BaVSe3 (P21/m) was studied in r2SCAN+rVV10, where its electron density-of-states effective mass equals 1.2 m_0, its effective conduction band density of states (300 K) equals 3.5e+19 per cm³, its energy separation to the next conduction band of the same spin equals 0.16 eV, its E$_{CBM}$(opposite spin) − E$_{CBM}$ equals 0.49 eV, its hole effective mass equals 8.3 m_0 and its hole density-of-states effective mass equals 12 m_0. triclinic Am$_3$Si$_2$B$_6$O$_{16}$ (P$\bar{1}$) was studied in r2SCAN, where its volume magnetization μ$_{0M}$ equals 0.85 T.